DFT results

Calculations on monoclinic YAgS2 [C2] with PBEsol yield a hole mass (harmonic mean over directions) of 0.588 m_e, a shear modulus (Hill average) of 27.38 GPa, a Young's modulus (Hill average) of 73.33 GPa, a Poisson's ratio (Hill average) of 0.339 and a longitudinal speed of sound in a polycrystal of 4.698 km/s.
Calculations on rhombohedral Sc4SbAs3O12 [R3m] with MS2 (remark: doubtful) yield a hole mass (harmonic mean over directions) of 1.844 m_e.
Calculations on In2SnGeO7 [Cm] with PBEsol yield a hole mass (harmonic mean over directions) of 2.082 m_e and an energy of mixing from In2Ge2O7 and In2Sn2O7 in the C2/m structure of -6.768 meV/atom.
With r2SCAN, we obtain for Ca3PbGe2O8 [C2] a hole mass (harmonic mean over directions) of 1.331 m_e, a shear modulus (Hill average) of 34.93 GPa, a Young's modulus (Hill average) of 93.31 GPa, a highest zone-centre vibration of the computed cell of 762.2 cm⁻¹, a Poisson's ratio (Hill average) of 0.336 and a longitudinal speed of sound in a polycrystal of 5.360 km/s.
Calculations on monoclinic InScAl2O6 [Cm] with PBEsol yield a hole mass (harmonic mean over directions) of 2.627 m_e.
Calculations on tetragonal Cd2SnS4 [I-4] with HLE16 (remark: doubtful) yield a hole mass (harmonic mean over directions) of 0.900 m_e.
Calculations on triclinic MgGa2S2Te2 [P1] with r2SCAN yield a hole mass (harmonic mean over directions) of 0.949 m_e, a shear modulus (Hill average) of 19.30 GPa, a Young's modulus (Hill average) of 49.15 GPa, a Poisson's ratio (Hill average) of 0.273, a longitudinal speed of sound in a polycrystal of 3.842 km/s and a transverse speed of sound in a polycrystal of 2.146 km/s.
Calculations on triclinic Cd2SiGeP3As [P1] with PBEsol yield a hole mass (harmonic mean over directions) of 0.187 m_e, a shear modulus (Hill average) of 36.24 GPa, a Young's modulus (Hill average) of 93.45 GPa, a highest zone-centre vibration of the computed cell of 456.6 cm⁻¹, an energy of mixing from Cd2Si2P3As and Cd2Ge2P3As in the C2 structure of -0.109 meV/atom and a Poisson's ratio (Hill average) of 0.289.
Calculations on CoCl3 [C2/m] with LDA (remark: doubtful) yield a hole mass (harmonic mean over directions) of 2.833 m_e.
Calculations on tetragonal FrLiPo [P4/nmm] with optB86b-vdW yield a hole mass (harmonic mean over directions) of 0.618 m_e.
Calculations on HgZn4SeTe4 [Cm] with r2SCAN yield a hole mass (harmonic mean over directions) of 0.411 m_e.
With TM, we obtain for monoclinic SrY2F8 [C2] (remark: doubtful) a hole mass (harmonic mean over directions) of 2.714 m_e.
With MS-PBEl, we obtain for trigonal CsK2At3 [P-3m1] a hole mass (harmonic mean over directions) of 1.240 m_e.
With PBEsol, we obtain for triclinic RbK3Sn2I12 [P1] (remark: doubtful) a hole mass (harmonic mean over directions) of 1.666 m_e.
Calculations on monoclinic Zn2Si2PSbAs2 [C2] with HSE06 yield a hole mass (harmonic mean over directions) of 0.198 m_e and an energy of mixing from Zn2Si2PAs3 and Zn2Si2PSb3 in the C2 structure of 11.80 meV/atom.
Calculations on tetragonal CdBe2HgTe4 [I-4] with WC yield a hole mass (harmonic mean over directions) of 0.280 m_e.